DFT results

Calculations on a half-Heusler MgPdSb(110) slab (19.9 Å thin film) with vdW-DF2 yield a density of states within about 0.2 eV of the Fermi level of 0.453 states/eV per atom. With DFT-LDA, we obtain for the (010) facet of calcium platinum phosphide Ca2PtP in Amm2, No. 38 (8.6 Å thin film) a density of states within about 0.2 eV of the Fermi level of 0.469 states/eV per atom. Calculations on a MgSc4C2S(11-20) slab in P-6m2, No. 187 (8.4 Å thin film) with r2SCAN meta-GGA yield a density of states within about 0.2 eV of the Fermi level of 0.472 states/eV per atom. Calculations on the scandium zirconium nitride ScZrN2 in P4/mmm, No. 123 with r²SCAN+SOC yield a density of states within about 0.2 eV of the Fermi level of 0.220 states/eV per atom and a mean Fermi velocity of 8.970 10⁵ m/s. Calculations on the (11-20) facet of tantalum niobium tungsten carbide Ta2NbWC3 in R3m, No. 160 (6.2 Å thin film) with vdW-DF-cx yield a density of states within about 0.2 eV of the Fermi level of 0.600 states/eV per atom. Calculations on the (10-10) facet of magnesium vanadium nitride MgVN2 in R-3m, No. 166 (4.2 Å thin film) with mBEEF (remark: doubtful) yield a density of states within about 0.2 eV of the Fermi level of 0.313 states/eV per atom, a spin polarisation near the Fermi level of -8.86 % and a largest spin moment on one atom of 1.532 μB. Calculations on an intermetallic Fe4PdNi5(110) slab in Pmmm, No. 47 (8.2 Å thin film) with HSE06 hybrid DFT yield a density of states within about 0.2 eV of the Fermi level of 0.273 states/eV per atom, a spin polarisation near the Fermi level of -20.42 % and a largest spin moment on one atom of 3.376 μB. With HSE06 hybrid DFT, we obtain for an intermetallic PdAg2(100) slab in Pnma, No. 62 (11.5 Å thin film) a density of states within about 0.2 eV of the Fermi level of 0.214 states/eV per atom. With DFT-LDA, we obtain for the rhodium aluminum germanide RhAl6Ge2 in P-62m, No. 189 a density of states within about 0.2 eV of the Fermi level of 0.213 states/eV per atom. Calculations on the (010) surface of CoNiTe4 in C2/m (7.7 Å film) with rMS-RPBEl yield a density of states within about 0.2 eV of the Fermi level of 0.495 states/eV per atom. Calculations on the (101) surface of Nb2WSi2 in P4/mbm (9.3 Å film) with DFT (PBEsol) yield a density of states within about 0.2 eV of the Fermi level of 0.636 states/eV per atom. With MS-PBEl, we obtain for the (001) facet of zirconium iron silicide ZrFe4Si2 in P42/mnm, No. 136 (9.2 Å thin film) a density of states within about 0.2 eV of the Fermi level of 0.712 states/eV per atom, a spin polarisation near the Fermi level of -23.07 % and a largest spin moment on one atom of 2.726 μB. With r²SCAN+rVV10, we obtain for an intermetallic PtNi2CuAl4(110) slab in P4mm, No. 99 (10.3 Å thin film) a density of states within about 0.2 eV of the Fermi level of 0.352 states/eV per atom. With DFT-LDA, we obtain for an intermetallic ZrIrCuAl(110) slab in F-43m, No. 216 (8.9 Å thin film) a density of states within about 0.2 eV of the Fermi level of 0.606 states/eV per atom. Calculations on an intermetallic AuCuNi3Sn2(010) slab in Cm, No. 8 (7.8 Å thin film) with r2SCAN meta-GGA yield a density of states within about 0.2 eV of the Fermi level of 0.639 states/eV per atom. With MS0, we obtain for the (010) facet of zirconium titanium tungsten nitride ZrTi2WN2 in Amm2, No. 38 (3.5 Å thin film) a density of states within about 0.2 eV of the Fermi level of 0.894 states/eV per atom. With r2SCAN meta-GGA, we obtain for the (010) facet of zirconium molybdenum ruthenium silicide Zr3MoRu2Si3 in Amm2, No. 38 (11.8 Å thin film) a density of states within about 0.2 eV of the Fermi level of 0.579 states/eV per atom. With HSE12s, we obtain for a Ga-III(100) slab in I4/mmm, No. 139 (11.2 Å thin film) (remark: doubtful) a density of states within about 0.2 eV of the Fermi level of 0.397 states/eV per atom. Calculations on the (111) facet of rhodium aluminum boride Rh6Al2B in Fm-3m, No. 225 (18.0 Å thin film) with SCAN+rVV10 yield a density of states within about 0.2 eV of the Fermi level of 0.651 states/eV per atom. With HSE12+SOC, we obtain for a Ti2NbCN2(110) slab in I4mm, No. 107 (8.6 Å thin film) a density of states within about 0.2 eV of the Fermi level of 0.248 states/eV per atom. Calculations on a Ti4CO(110) slab in I41md, No. 109 (9.9 Å thin film) with r²SCAN+D3(BJ) yield a density of states within about 0.2 eV of the Fermi level of 0.950 states/eV per atom. With DFT (PBEsol), we obtain for the (010) facet of molybdenum nickel silicide MoNiSi in Pnma, No. 62 (9.0 Å thin film) a density of states within about 0.2 eV of the Fermi level of 0.747 states/eV per atom. Calculations on an intermetallic Ba2CuZn(11-20) slab in R3m, No. 160 (6.7 Å thin film) with DFT (PBEsol) (remark: doubtful) yield a density of states within about 0.2 eV of the Fermi level of 1.098 states/eV per atom. With HSE06 hybrid DFT, we obtain for an intermetallic Nb2Co2In(101) slab in P4/mbm, No. 127 (8.4 Å thin film) a density of states within about 0.2 eV of the Fermi level of 0.393 states/eV per atom. With DFT (PBEsol), we obtain for the (10-11) surface of MgNi6Ge6 in P6/mmm (11.4 Å film) a density of states within about 0.2 eV of the Fermi level of 0.502 states/eV per atom. With HSE06 hybrid DFT, we obtain for an intermetallic VMo(110) slab in Pm-3m, No. 221 (6.4 Å thin film) a density of states within about 0.2 eV of the Fermi level of 0.945 states/eV per atom. With HSE06 hybrid DFT, we obtain for an intermetallic TaMo10(100) slab in C2/m, No. 12 (5.6 Å thin film) a density of states within about 0.2 eV of the Fermi level of 0.822 states/eV per atom. Calculations on a 2D slab of GeSSe in Pmm2, No. 25 (3-layer-thick film) with DFT-LDA yield a density of states within about 0.2 eV of the Fermi level of 0.123 states/eV per atom. With r²SCAN+D3(BJ), we obtain for a sheet of PdZrWSe6 in Cm (1 layer) a density of states within about 0.2 eV of the Fermi level of 0.275 states/eV per atom. Calculations on a 2D slab of V2CAs2 in R-3m, No. 166 (1 layer thick) with HSE06+D3(BJ) yield a density of states within about 0.2 eV of the Fermi level of 0.362 states/eV per atom. Calculations on an intermetallic Mg6Y2Zr(11-20) slab in P6/mmm, No. 191 (8.9 Å thin film) with DFT (PBEsol) yield a density of states within about 0.2 eV of the Fermi level of 1.197 states/eV per atom. Calculations on the (101) surface of Th2Ge in I4/mcm (6.9 Å film) with HSE06 hybrid DFT yield a density of states within about 0.2 eV of the Fermi level of 0.806 states/eV per atom.